{"formula": "In0.4375Ga0.5625As/AlAs0.625Sb0.375 on In0.8125Ga0.1875P(001)", "xc": "HSE06 + SOC", "barrier height for electrons going from In0.4375Ga0.5625As to AlAs0.625Sb0.375 [eV]": 0.705, "barrier height for holes going from In0.4375Ga0.5625As to AlAs0.625Sb0.375 [eV]": 0.083, "theoretical band gap E_g of In0.4375Ga0.5625As [eV]": 0.729, "theoretical band gap E_g of AlAs0.625Sb0.375 [eV]": 1.517}